First-principles data

With DFT-HSE06, we obtain for LiMgIrSn (F-43m) a volume of 16.1 Å³/atom.
Calculations on LiLaTe2 (R-3m) with DFT-PBEsol yield a volume of 30.3 Å³/atom.